Calculated properties

Formula & Symmetry & System & Method & Remark & Result \\
\hline
Al$_{3}$Ga$_{3}$PSb$_{5}$ & P3m1 & neutral Ga vacancy (site 2 of 3), 36-site supercell & PBEsol & doubtful & net spin moment of the cell 0.000 μB; largest spin moment on one atom 0.000 μB \\
RuLaBa$_{2}$O$_{6}$ & R-3 & Ru-site Ir, x_Ir = 25% & PBEsol & doubtful & net spin moment of the cell 11 μB \\
Y$_{2}$Te$_{2}$Se & - & Te-site Sb in a sheet, 1 of 14 replaced & HSE03 & doubtful & net spin moment of the cell 1 μB; largest spin moment on one atom 0.259 μB \\
ordered Si$_{0.5}$Ge$_{0.5}$O$_{2}$ & Cmmm & Ge-site Ag, biaxial ε$_{∥}$ = -2.25% on (001) ≡ {001}_tet, doping level 1/4 & PBEsol & doubtful & net spin moment of the cell 0.500 μB; largest spin moment on one atom 0.195 μB \\
ordered PbTe$_{0.25}$Se$_{0.75}$ & Pm-3m & Pb-site Al (next to 4 Se and 2 Te), 1 of 16 replaced & HSE06 & doubtful & net spin moment of the cell 0.252 μB; largest spin moment on one atom 0.086 μB \\
Y2ScIn3N6 & C2 & C substituting for N (site 3 of 3), 5.56% C & r2SCAN & - & net spin moment of the cell 1 μB; largest spin moment on one atom 0.267 μB \\
C & - & P substitutional in a sheet, x_P = 12.5% & revTPSS & - & net spin moment of the cell 1 μB; largest spin moment on one atom 0.180 μB \\
hexagonal MgRbF$_{3}$ & P6$_{3}$/mmc & neutral Rb vacancy (site 1 of 2), 30-site supercell & PBE & - & net spin moment of the cell 1.001 μB; largest spin moment on one atom 0.180 μB \\
alpha-AlF$_{3}$ & - & neutral F vacancy, 32-site supercell & PBE & - & net spin moment of the cell 1 μB; largest spin moment on one atom 0.077 μB \\
HfGeO$_{4}$ & C2/c & Hf-site Sb, 1 of 4 replaced & PBE & doubtful: the moment doesn't fit the electron count, so bands are partly filled on this k-mesh & net spin moment of the cell 0.579 μB; largest spin moment on one atom 0.102 μB \\
alpha-Fe & - & Ni substitutional, 1 of 32 replaced & PBEsol & doubtful & net spin moment of the cell 67.7 μB \\
SnGe3Si2N8 & Pm & neutral N vacancy (site 1 of 8), 28-atom cell & BLYP+D3 & doubtful & net spin moment of the cell 0.197 μB; largest spin moment on one atom 0.044 μB \\